With ωB97X-D3(BJ), we obtain for gaseous SnMe3(acac) (name: (acetylacetonato)trimethyltin) a smallest C-Sn-O angle of 79 degrees, a largest C-Sn-O angle of 164 degrees and a O-Sn-O angle of 76 degrees.